Crystal; Symmetry; System; Theory; Remark; Result
tetragonal Sn₄S₅; I4/m; (001) surface plane, 11.1 Å thick film; DFT (PBEsol); -; density of states within about 0.2 eV of the Fermi energy 0.457 states/eV per atom
tetragonal HfTe; P4/nmm; -; r2SCAN+D3(BJ); -; "density of states within about 0.2 eV of the Fermi energy 0.557 states/eV per atom; Fermi-surface average of v_F 3.513 10⁵ m/s"
Sr₂Cu; -; (110) film, thickness ≈ 8 Å; DFT (PBEsol); -; density of states within about 0.2 eV of the Fermi energy 1.053 states/eV per atom
Hf₂ZnIn; -; (110) film, approx. thickness 8 Å, Mg instead of the outermost In; r2SCAN meta-GGA; -; density of states within about 0.2 eV of the Fermi energy 0.856 states/eV per atom
YbPd2Si; -; (010) film, about 10 Å thick, with Au for the outermost Pd; r2SCAN meta-GGA; doubtful: the average over energy may be far from the value at the Fermi level itself, and can even change the other way; density of states within about 0.2 eV of the Fermi energy 2.314 states/eV per atom
Mg2AuAg; Fm-3m; (110) surface, 11.5 Å film; r2SCAN meta-GGA; -; density of states within about 0.2 eV of the Fermi energy 0.343 states/eV per atom
cubic CaMgYZn; F-43m; (110) surface plane, 10.4 Å thick film; r2SCAN+SOC; -; density of states within about 0.2 eV of the Fermi energy 0.759 states/eV per atom
hexagonal SrPd₂Ga; P6₃/mmc; (10-10) surface plane, 11.3 Å thick film; HSEsol; -; density of states within about 0.2 eV of the Fermi energy 0.451 states/eV per atom
orthorhombic Ni₅In₃Sn₂; Cmcm; (010) surface plane, 12.7 Å thick film; HISS; doubtful; density of states within about 0.2 eV of the Fermi energy 0.345 states/eV per atom
tetragonal VWSn; I4/mmm; -; AM05; -; density of states within about 0.2 eV of the Fermi energy 0.955 states/eV per atom
tetragonal LaAg₂Sn₂; I4/mmm; (100) surface plane, 9.0 Å thick film; DFT (PBEsol); doubtful; density of states within about 0.2 eV of the Fermi energy 0.604 states/eV per atom
Ca2LaCu; P4mm; -; vdW-DF3-opt1; -; "density of states within about 0.2 eV of the Fermi energy 1.277 states/eV per atom; Fermi-surface average of v_F 2.151 10⁵ m/s"